Simulation summary

Calculations on monoclinic Nb8MnReMo2 (C2/m) with optPBE-vdW (remark: doubtful: it includes the strain energy of another functional's geometry) yield a mixing enthalpy with respect to Cmmm Nb4ReMo and Cmmm Nb4MnMo of 2.416 meV/atom.